Calculated properties

formula & symmetry & system & method & result \\
\hline
Al$_{3}$MoTi$_{2}$Sc$_{2}$ & #119 & - & r2SCAN+rVV10 & average DOS within approximately ±0.2 eV of the Fermi level 0.572 states/eV per atom \\
Ta$_{2}$ZrSi$_{2}$ & #127 & - & GGA-PBEsol & average DOS within approximately ±0.2 eV of the Fermi level 0.246 states/eV per atom \\
IrNb$_{4}$Ti$_{5}$ & #123 & constrained to the Ti$_{5}$Mo$_{4}$Ir lattice & r²SCAN & average DOS within approximately ±0.2 eV of the Fermi level 1.319 states/eV per atom \\
Ge$_{3}$Si$_{3}$C$_{4}$ & #44 & shear strain of +1.5% between the [010] and [100] directions & r2SCAN+D3(BJ) & average DOS within approximately ±0.2 eV of the Fermi level 0.115 states/eV per atom \\
Ge$_{2}$SnC$_{2}$ & #46 & - & TM & average DOS within approximately ±0.2 eV of the Fermi level 0.375 states/eV per atom \\
In$_{2}$Au$_{3}$Pd$_{2}$ & #12 & - & HSE & average DOS within approximately ±0.2 eV of the Fermi level 0.263 states/eV per atom; Hill shear modulus 29.95 GPa; aggregate Young's modulus Y (VRH) 83.36 GPa; Poisson's ratio (Voigt–Reuss–Hill average) 0.392; longitudinal wave velocity of the polycrystalline aggregate 3.481 km/s; transverse wave speed c$_{T}$ in a polycrystalline solid 1.469 km/s \\
AuSnSb & P3m1 & - & r2SCAN-L & average DOS within approximately ±0.2 eV of the Fermi level 0.478 states/eV per atom; average Fermi velocity 10.53 10⁵ m/s \\
HfNbPtS6 & P3m1 & -4.5% biaxial strain in the (0001) plane & HSE12s & average DOS within approximately ±0.2 eV of the Fermi level 0.186 states/eV per atom \\